DFT results

Q: What does r2SCAN+U give for monoclinic MgCoP4O12 (C2/c, No. 15)?
A: The convex hull distance ΔE_hull is 0.0 meV per atom and the D_calc is 3.11 g/cm3.

Q: What does r2SCAN and r2SCAN+rVV10 give for defect chalcopyrite CdAl2Se4 (I-4)?
A: The largest component of the Pockels tensor is 3.03 pm/V, the (n³r)_max is 40.2 pm/V and the max. EO figure of merit n³r/ε_r (ε_r parallel to the field) is 4.77 pm/V.

Task: estimate the DFT-r2SCAN result for monoclinic Cu2CdSiSe3S (Cm, No. 8).
Answer: static k value 11

Q: What does DFT-r2SCAN give for rhombohedral Ti5CN4 (R-3m, No. 166)?
A: The superconducting T_c for a Coulomb pseudopotential of 0.10 is 11 K and the superconducting T_c for a Coulomb pseudopotential of 0.16 is 5.5 K.

Task: estimate the r2SCAN + SOC result for mobile holes (h⁺) in rhombohedral HgGa2Se2 (R-3m, No. 166).
Answer: Seebeck coefficient at 900 K and a carrier concentration of 1e+18 cm⁻³ 616 μV/K, Seebeck coefficient at 900 K and a carrier concentration of 1e+19 cm⁻³ 418 μV/K, Seebeck coefficient at 900 K and a carrier concentration of 1e+20 cm⁻³ 228 μV/K and Seebeck coefficient at 900 K and a carrier concentration of 1e+21 cm⁻³ 96 μV/K

Q: What does DFT-r2SCAN give for tetragonal BaMn2P2 (I4/mmm, No. 139) (temp. 600 K)?
A: The a-axis lattice thermal conductivity of a single 100 nm grain is 2.5 W/(m·K), the single-grain lattice thermal conductivity κ_l (b axis, 100 nm grain) is 2.5 W/(m·K) and the intragrain lattice thermal conductivity along c for a grain size of 100 nm is 1.1 W/(m·K).

Task: estimate the DFT-r2SCAN result for SrLa2O4 (Pnma) (at 300 K).
Answer: κ_L,a 1.3 W/(m·K), lattice thermal conductivity along the b axis 2.5 W/(m·K) and lattice thermal conductivity along the c axis 1.2 W/(m·K)

Q: What does r2SCAN+rVV10 give for orthorhombic Rb2MnS2 (Ibam, No. 72)?
A: The one-dimensional rms displacement of Rb atoms at 0 K is 0.054 angstrom, the one-dimensional rms displacement of Mn atoms at 0 K is 0.050 angstrom and the one-dimensional rms displacement of S atoms at 0 K is 0.060 angstrom.

Q: What does DFT-r2SCAN give for orthorhombic Nb2BN (Cmcm, No. 63)?
A: The average frequency weighted by the Nb partial VDOS is 219 cm⁻¹, the average frequency weighted by the B partial VDOS is 584 cm⁻¹ and the average frequency weighted by the N partial VDOS is 495 cm⁻¹.

Q: What does r2SCAN + SOC give for mobile holes (h⁺) in trigonal Ca(OH)2 (calcium dihydroxide) (P-3m1, No. 164)?
A: The Seebeck coefficient at 600 K and a carrier concentration of 1e+18 cm⁻³ is 796 μV/K, the Seebeck coefficient at 600 K and a carrier concentration of 1e+19 cm⁻³ is 598 μV/K, the Seebeck coefficient at 600 K and a carrier concentration of 1e+20 cm⁻³ is 400 μV/K and the Seebeck coefficient at 600 K and a carrier concentration of 1e+21 cm⁻³ is 213 μV/K.

Q: What does DFT-r2SCAN give for Ti11Se4 (C2/m)?
A: The maximum phonon frequency is 327 cm⁻¹, the mean vibrational frequency is 204 cm⁻¹, the Debye temperature θ_D from the average phonon frequency is 392 K, the widest gap in the phonon density of states is 8 cm⁻¹, the ZPE is 38.0 meV per atom and the constant-volume specific heat (Cv, 298 K) is 0.407 J/(g K).

Q: What does r2SCAN+rVV10 and r2SCAN give for tetragonal AgInSnSe4 (I-4, No. 82) (remark: signs depend on the cell's orientation)?
A: The piezoelectric charge coefficient d14 is 8.9 pC/N, the piezoelectric charge coefficient d15 is 2.2 pC/N, the piezoelectric charge coefficient d31 is 2.0 pC/N and the piezoelectric charge coefficient d36 is 9.6 pC/N.

Q: What does r2SCAN + SOC give for mobile holes (h⁺) in monoclinic Lu2Si2O7 (lutetium disilicate) (P21/c, No. 14)?
A: The Seebeck coefficient at 900 K and a carrier concentration of 1e+18 cm⁻³ is 851 μV/K, the Seebeck coefficient at 900 K and a carrier concentration of 1e+19 cm⁻³ is 652 μV/K, the Seebeck coefficient at 900 K and a carrier concentration of 1e+20 cm⁻³ is 454 μV/K and the Seebeck coefficient at 900 K and a carrier concentration of 1e+21 cm⁻³ is 259 μV/K.

Task: estimate the DFT-r2SCAN result for monoclinic Pb3Zr2TiO9 (Cm, No. 8).
Answer: electronic contribution to the dielectric constant 5.71, ε_ionic 85.4, index of refraction 2.39, birefringence magnitude 0.072, reflectivity below the band gap 0.168 and optical polarizability 30.7 Å³ per formula unit

Task: estimate the DFT-r2SCAN result for Gd7LuO12 (I212121).
Answer: pressure derivative of the highest mode frequency 5.3 cm-1/GPa, mode Grüneisen parameter γ of the highest optical phonon 1.32, minimum mode Grüneisen parameter for frequencies at or above 50 cm-1 -1.1 and bulk modulus 144 GPa

Q: What does DFT-r2SCAN give for rhombohedral BaSiO3 (barium metasilicate) (R-3m, No. 166)?
A: The temperature coefficient of the valence band edge at 300 K (fixed lattice) is 0.28 meV/K, the fixed-lattice zero-point renormalisation of the valence band edge is 328 meV and the electron–phonon renormalisation of the valence band maximum at 300 K with fixed lattice parameters is 363 meV.

Q: What does r2SCAN + SOC give for electron transport in orthorhombic SrAg2GeSe4 (I222, No. 23) (remark: The undoped crystal's own electrons and holes change the coefficient by 10 μV/K or more up to 10¹⁹ per cm³ at 600 K and up to 10¹⁹ at 900 K, and the second set's often at heavier doping and lower temperature too. Those values hang on the gap, and on giving electrons and holes the same relaxation time. r2SCAN usually makes a gap too narrow. HSE06 gives these bands a gap of 0.73 eV)?
A: The (S²σ/τ)_max at T = 300 K is 10 ×10¹⁰ W/(m K² s), the (S²σ/τ)_max at T = 600 K is 23 ×10¹⁰ W/(m K² s) and the (S²σ/τ)_max at T = 900 K is 34 ×10¹⁰ W/(m K² s).

Q: What does DFT-r2SCAN give for trigonal Pd2ZrO6 (P-31m, No. 162) (temp. 600 K)?
A: The a-axis lattice thermal conductivity of a single 100 nm grain is 8.3 W/(m·K), the single-grain lattice thermal conductivity κ_l (b axis, 100 nm grain) is 8.3 W/(m·K) and the intragrain lattice thermal conductivity along c for a grain size of 100 nm is 5.9 W/(m·K).

Task: estimate the DFT-r2SCAN result for cubic NiGe2 (nickel digermanide) (Fm-3m, No. 225).
Answer: unscreened plasma energy ħω_pl 6.5 eV, rms electron speed at E_F 0.85 ×10⁶ m/s, total density of states at E_F (spin up + spin down) 0.34 per eV per atom, EPC constant λ 0.40, electron-phonon coupling parameter for transport 0.43 and λ_tr-weighted median phonon energy 15 meV

Q: What does DFT-r2SCAN give for orthorhombic CuGa2AsSe2 (Cmc21, No. 36)?
A: The 44 component of the elastic stiffness tensor in Voigt notation is 24.6 GPa, the 55 component of the elastic stiffness tensor in Voigt notation is 26.1 GPa and the 66 component of the elastic stiffness tensor in Voigt notation is 32.9 GPa.

Task: estimate the DFT-r2SCAN result for orthorhombic SrSi6 (Cmcm, No. 63).
Answer: plasma energy ħω_p along a 7.4 eV, plasma frequency along the b axis 2.2 eV and ω_p (E ∥ c) 2.4 eV

Q: What does r2SCAN+rVV10 give for Rb2NaPaTe4 (P2/m)?
A: The mean force-constant self-term for Rb is 30 N/m, the mean force-constant self-term for Na is 25 N/m, the mean force-constant self-term for Pa is 172 N/m and the mean force-constant self-term for Te is 68 N/m.

Task: estimate the r2SCAN + SOC result for mobile holes (h⁺) in triclinic C14H24Ag2F4O4S4 (P-1, No. 2).
Answer: (S²σ/τ)_max at T = 300 K 5.3 ×10¹⁰ W/(m K² s), (S²σ/τ)_max at T = 600 K 6.6 ×10¹⁰ W/(m K² s) and (S²σ/τ)_max at T = 900 K 6.8 ×10¹⁰ W/(m K² s)

Q: What does r2SCAN + SOC give for electron transport in cubic Ba2PdTiO6 (Fm-3m, No. 225) (remark: The undoped crystal's own electrons and holes change the coefficient by 10 μV/K or more up to 10¹⁸ per cm³ at 600 K and up to 10¹⁹ at 900 K, and the second set's often at heavier doping and lower temperature too. Those values hang on the gap, and on giving electrons and holes the same relaxation time. r2SCAN usually makes a gap too narrow. HSE06 gives these bands a gap of 2.05 eV)?
A: The Seebeck coefficient at 900 K and a carrier concentration of 1e+18 cm⁻³ is -439 μV/K, the Seebeck coefficient at 900 K and a carrier concentration of 1e+19 cm⁻³ is -460 μV/K, the Seebeck coefficient at 900 K and a carrier concentration of 1e+20 cm⁻³ is -315 μV/K and the Seebeck coefficient at 900 K and a carrier concentration of 1e+21 cm⁻³ is -125 μV/K.

Q: What does DFT-r2SCAN give for K2Hf3OF12 (R-3m) (at 600 K)?
A: The phonon thermal conductivity (κ_ph) is 1.1 W/(m·K), the isotopically pure lattice thermal conductivity is 1.1 W/(m·K), the phonon thermal conductivity κ_ph in grains of size 100 nm is 1.0 W/(m·K), the phonon thermal diffusivity is 0.36 mm²/s, the heat capacity at constant volume (C_v) is 2.93 MJ/(m³ K) and the heat-capacity-weighted mean anharmonic linewidth relative to frequency (%) is 7.8.

Q: What does r2SCAN+U and PBEsol+U give for orthorhombic CeCrS3 (Pnma, No. 62)?
A: The frequency of the most intense IR-active phonon is 239 cm⁻¹, the infrared intensity I_IR of the strongest IR-active phonon is 415 km/mol, the total infrared intensity is 2431 km/mol and the highest polar LO phonon frequency is 377 cm⁻¹.

Task: estimate the DFT-HSE06 result for trigonal LaCrTeO6 (P-31c, No. 163).
Answer: electronic contribution to the dielectric constant 3.76, index of refraction 1.94, birefringence magnitude 0.116, reflectivity below the band gap 0.102 and optical polarizability 13.8 Å³ per formula unit

Q: What does r2SCAN + SOC give for holes in CuScS2 (P3m1) (remark: The undoped crystal's own electrons and holes change the coefficient by 10 μV/K or more up to 10¹⁸ per cm³ at 900 K, and the second set's often at heavier doping and lower temperature too. Those values hang on the gap, and on giving electrons and holes the same relaxation time. r2SCAN usually makes a gap too narrow. HSE06 gives these bands a gap of 1.89 eV)?
A: The (S²σ/τ)_max at T = 300 K is 12 ×10¹⁰ W/(m K² s), the (S²σ/τ)_max at T = 600 K is 37 ×10¹⁰ W/(m K² s) and the (S²σ/τ)_max at T = 900 K is 64 ×10¹⁰ W/(m K² s).

Task: estimate the DFT-r2SCAN result for orthorhombic HoGaO3 (Pnma, No. 62) (temp. 300 K).
Answer: 50% quantile of the κ_L-weighted phonon frequency distribution 65 cm⁻¹ and 90% quantile of the κ_L-weighted phonon frequency distribution 221 cm⁻¹

Task: estimate the r2SCAN+U result for triclinic Ca3CoRhO6 (P-1, No. 2).
Answer: rms displacement of Rh along the a axis at 298 K 0.058 angstrom, r.m.s. amplitude of vibration of rhodium parallel to the b axis at 298 K 0.059 angstrom, 298 K rms displacement ⟨u_c²⟩^(1/2) of rhodium atoms 0.058 angstrom, rms displacement of O along the a axis at 298 K 0.087 angstrom, r.m.s. amplitude of vibration of oxygen parallel to the b axis at 298 K 0.092 angstrom and 298 K rms displacement ⟨u_c²⟩^(1/2) of oxygen atoms 0.092 angstrom

Task: estimate the DFT-r2SCAN result for trigonal Li2HfF6 (lithium hexafluorohafnate) (P-31m, No. 162).
Answer: ΔH_f -3.7 eV/atom

Task: estimate the r2SCAN and HSE06 result for MgZn2IrO6 (R3) (remark: signs depend on the cell's orientation).
Answer: piezoelectric charge coefficient d11 -4.7 pC/N, piezoelectric charge coefficient d14 0.8 pC/N, piezoelectric charge coefficient d15 2.0 pC/N, piezoelectric charge coefficient d22 -2.5 pC/N, piezoelectric charge coefficient d31 2.4 pC/N and piezoelectric charge coefficient d33 -5.3 pC/N